When Sc₃SnTe₂ [C2/m, no. 12] is calculated with r2SCAN+rVV10, the g(EF) is 0.38 per eV per atom.

We ran r2SCAN on LaHfCu10 [Pmmm] and found that its g(EF) is 0.60 per eV per atom.

When Ra2Yb(BO3)2 [C2/m] is calculated with r2SCAN, the g(EF) is 0.10 per eV per atom.

When Nb3MoS6 [P6322] is calculated with r2SCAN, the g(EF) is 0.093 per eV per atom.

When Cs2Yb2AsP [P4mm] is calculated with r2SCAN+rVV10, the g(EF) is 0.35 per eV per atom.

We ran r2SCAN+U on Ba2NiIr3O12 [C2/m] and found that its g(EF) is 0.46 per eV per atom.

When Sr₂AgAu₄Ge₃ [P-4m2, no. 115] is calculated with r2SCAN, the g(EF) is 0.34 per eV per atom.

We ran r2SCAN on La3Ag2Ga9 [Immm] and found that its g(EF) is 0.35 per eV per atom.

When Fe₆RhSi [P4/mmm, no. 123] is calculated with r2SCAN, the g(EF) is 0.70 per eV per atom.

When ordered MgIn₀.₅Ga₁.₅ [C2/c, no. 15] is calculated with r2SCAN, the g(EF) is 0.38 per eV per atom.

When HfIr₆Ga₅ [Immm, no. 71] is calculated with r2SCAN, the g(EF) is 0.26 per eV per atom.

We ran r2SCAN+rVV10 on Pt3RhTe8 [C2/m] and found that its g(EF) is 0.18 per eV per atom.

When NpRh₂Si₂ [I4/mmm, no. 139] is calculated with r2SCAN, the g(EF) is 0.54 per eV per atom.

When La₆SeS₅ [C2/m, no. 12] is calculated with r2SCAN+rVV10, the g(EF) is 0.58 per eV per atom.

We ran r2SCAN on Ca2MgPtAl3Ge2 [Amm2] and found that its g(EF) is 0.29 per eV per atom.

When La3Mg4Ni4 [Immm] is calculated with r2SCAN, the g(EF) is 0.56 per eV per atom.